Calculated properties

crystal & case & method & remark & ionic polarization calculated from formal charges [μC/cm²] \\
\hline
Bi-doped rutile TiO$_{2}$ with 1 Bi replacing Ti and 1 interstitial H per 16 formula units & lowest-energy configuration in the search, zero-stress geometry, symmetry P1, a ≤ b along the parent rutile axes & DFT (LDA) & not checked against measurements; the rutile cell can't hold a distortion that may lower it; functionals disagree on how polar it is; the cell is polar, so this may be a frozen ferroelectric's response; undoped rutile TiO2 comes out much too soft; includes local shifts around the defects & 4.6 \\
rutile TiO$_{2}$ supercell (16 formula units) with 1 Sr and 2 Ta substituting for Ti atoms & lowest-energy configuration in the search, zero-stress geometry, symmetry P1, a ≤ b along the parent rutile axes & DFT-PBEsol & not checked against measurements; the rutile cell can't hold a distortion that may lower it; the cell is polar, so this may be a frozen ferroelectric's response; undoped rutile TiO2 comes out much too soft; includes local shifts around the defects & 15.9 \\
anatase cell of 16 TiO$_{2}$ units with 1 In and 1 V occupying Ti positions & lowest-energy config. found, stress σ = 0, s.g. P1, ideal anatase axes a ≤ b & DFT-PBEsol & not checked against measurements; the cell is polar, so this may be a frozen ferroelectric's response; includes local shifts around the defects & 5.7 \\
B1 BaO with 2 substitutional Ca on the Ba sublattice per 16-formula-unit supercell & one quasi-random cell, stress-free, space group Fmmm, pseudocubic axes a ≤ b ≤ c & r²SCAN+rVV10 & not checked against measurements; functionals disagree on whether it's polar; its symmetry isn't settled; includes local shifts around the defects & 0.0 \\
Ga-substituted perovskite BaTiO$_{3}$ (1 Ga_Ti + 1 H_i per 8 f.u.) & stress-free P1 cell, most stable ordering found, pseudocubic frame with a ≤ b ≤ c & r²SCAN+rVV10 & not checked against measurements; the cell is polar, so this may be a frozen ferroelectric's response; includes local shifts around the defects & 18.6 \\
KNbO$_{3}$ perovskite & (111) orientation, film under +2% biaxial strain, in Cm, with pseudocubic a ≤ b ≤ c & DFT-PBEsol & not checked against measurements; the cell is polar, so this may be a frozen ferroelectric's response & 29.5 \\
SrTiO$_{3}$/SrZrO$_{3}$ superlattice (perovskite structure, (001) orientation) & (1,3) stacking, σ = 0, Pc, pseudocubic setting, a ≤ b & DFT-PBEsol & not checked against measurements; the cell is polar, so this may be a frozen ferroelectric's response; omits the quantum motion that keeps real SrTiO3 non-polar & 7.6 \\
perovskite BaTiO3 with 1 Al for Ti and 1 Nb for Ti in 8 formula units & lowest arrangement found, stress-free, space group Cm, pseudocubic axes a ≤ b ≤ c & DFT (LDA) & not checked against measurements; the cell is polar, so this may be a frozen ferroelectric's response; includes local shifts around the defects & 10.0 \\
a (110) superlattice of perovskite BaTiO3 and CaTiO3 & 1 and 1 cation planes in turn, stress-free, space group Amm2, pseudocubic axes a ≤ b & DFT-PBEsol & not checked against measurements; functionals give different forms of the perovskite cell; the cell is polar, so this may be a frozen ferroelectric's response & 56.2 \\
layered perovskite Sr$_{5}$Ti$_{4}$O$_{13}$ (Ruddlesden-Popper type) with Hf occupying 1 of the Ti sites in every 2 formula units & zero-stress geometry, space group P1, axes taken from the ideal Ruddlesden-Popper cell, a ≤ b & DFT-PBEsol & not checked against measurements; functionals disagree on whether it's polar; the cell is polar, so this may be a frozen ferroelectric's response; includes local shifts around the defects & 2.5 \\
CaTiO$_{3}$/CaHfO$_{3}$ superlattice (perovskite structure, (001) orientation) & alternating 1 and 1 cation layers, zero stress, space group P21, pseudocubic axes with a ≤ b & r²SCAN+rVV10 & not checked against measurements; the cell is polar, so this may be a frozen ferroelectric's response & 6.0 \\
Gd-doped rutile TiO$_{2}$ with 1 Gd replacing Ti and 1 interstitial H per 16 formula units & lowest-energy configuration in the search, zero-stress geometry, symmetry P1, a ≤ b along the parent rutile axes & r²SCAN+rVV10 & not checked against measurements; the rutile cell can't hold a distortion that may lower it; the cell is polar, so this may be a frozen ferroelectric's response; undoped rutile TiO2 comes out much too soft; includes local shifts around the defects & 8.9 \\